DFT results

Compound  Space group  expt.  Method  Calculated electronic band gap [eV]
monoclinic Ga2S3  Cc  band gap 3.2 eV  GLLB-SC  3.06